First-principles data

At the r2SCAN+rVV10 level, CsMg4P3 (space group P4/mmm) shows a distance to the next valence band of 0.08 eV.
According to r2SCAN+rVV10, WMo3Te2Se6 (space group P-6m2, hexagonal) has a distance to the next valence band of 0.72 eV.
At the r2SCAN+rVV10 level, C5H6ClN3 (space group P2_1/c, monoclinic) shows a distance to the next valence band of 0.00 eV.
At the r2SCAN+rVV10 level, GaGeBr5 (space group Cc, monoclinic) shows a distance to the next valence band of 0.36 eV.
According to r2SCAN+rVV10, C10H15NO (space group P2_1, monoclinic) has a distance to the next valence band of 0.00 eV.
At the DFT (r2SCAN) level, Ca4N2ClF (space group R-3m, rhombohedral) shows a distance to the next valence band of 0.00 eV.
At the DFT (r2SCAN) level, Sr(AsF6)F (space group P-1, triclinic) shows a distance to the next valence band of 0.03 eV.
According to r2SCAN+rVV10, Cs2SnBr4Cl2 (space group C2/m, monoclinic) has a distance to the next valence band of 0.12 eV.
According to r2SCAN+rVV10, C24H22Cl6N6O4Zn (space group C2) has a distance to the next valence band of 0.02 eV.
At the DFT (r2SCAN) level, HfVO4F (space group C2/m, monoclinic) shows a distance to the next valence band of 0.19 eV.
According to r2SCAN+rVV10, RaPo (space group Fm-3m, cubic) has a distance to the next valence band of 0.00 eV.
According to DFT (r2SCAN), BaCu2F8 (space group I422, tetragonal) has a distance to the next valence band of 0.00 eV.
According to r2SCAN+rVV10, C8H8BrNO (space group P-1, triclinic) has a distance to the next valence band of 0.00 eV.
According to r2SCAN+rVV10, BaAg2SnSeS3 (space group P1, triclinic) has a distance to the next valence band of 1.74 eV.
According to DFT (r2SCAN), NaNb3Te4O16 (space group P2_1/m, monoclinic) has a distance to the next valence band of 0.11 eV.
According to r2SCAN+rVV10, Rb2CeSc2S6 (space group C2/m, monoclinic) has a distance to the next valence band of 0.00 eV.
At the DFT (r2SCAN) level, CaReN3 (space group C2/c) shows a distance to the next valence band of 0.00 eV.
At the r2SCAN+rVV10 level, TlAg3HfS4 (space group P-43m) shows a distance to the next valence band of 0.00 eV.
At the DFT (r2SCAN) level, La2Sb2O7 (space group P1, triclinic) shows a distance to the next valence band of 0.87 eV.
According to DFT (r2SCAN), K3ReO4 (space group I-42m) has a distance to the next valence band of 1.41 eV.
According to DFT (r2SCAN), KNaNb2O6 (space group Pm) has a distance to the next valence band of 0.02 eV.
According to DFT (r2SCAN), Cs2(NH3)H2 (space group Cm, monoclinic) has a distance to the next valence band of 0.27 eV.
At the DFT (r2SCAN) level, NaTlSiO4 (space group Pnma, orthorhombic) shows a distance to the next valence band of 0.00 eV.
At the r2SCAN+rVV10 level, CsAuSnS3 (space group C2/m, monoclinic) shows a distance to the next valence band of 0.01 eV.
According to DFT (r2SCAN), La2CdPdO6 (space group P2_1/c, monoclinic) has a distance to the next valence band of 0.00 eV.
At the r2SCAN+rVV10 level, PbSmCuSe3 (space group Cmcm, orthorhombic) shows a distance to the next valence band of 0.00 eV.
According to DFT (r2SCAN), NaPa(AsO4)2 (space group I-4m2, tetragonal) has a distance to the next valence band of 0.03 eV.
According to r2SCAN+rVV10, C9H16O5Si2 (space group C2/c, monoclinic) has a distance to the next valence band of 0.00 eV.
At the DFT (r2SCAN) level, Ba2LaPaO6 (space group P2_1/c, monoclinic) shows a distance to the next valence band of 0.00 eV.
According to r2SCAN+rVV10, K7O2Cl3 (space group I4/mmm, tetragonal) has a distance to the next valence band of 0.00 eV.
According to DFT (r2SCAN), KRa2IO6 (space group Fm-3m, cubic) has a distance to the next valence band of 0.00 eV.
At the r2SCAN+rVV10 level, Ba2LuS3Br (space group P4/nmm, tetragonal) shows a distance to the next valence band of 0.00 eV.